We ran HSEsol on Ca₂ZrTiO₆ (P4/mmm) and found that its computed minimum direct band gap is 3.550 eV. We ran HSE06+D3(BJ)-ATM on KRbBi2F8 (P2/m) and found that its computed Eg is 6.1 eV.